Calculated properties

* Hf(MeCp)2Me(OMe) adsorbed on W(110), with half a layer of O in threefold hollows (2×1), adsorbed without dissociation, 0.59/nm²: vdW-DF2 (remark: at best metastable, as a reacted form is lower in r2SCAN+rVV10) minimum C-W distance between adsorbate C and surface W 2.42 Å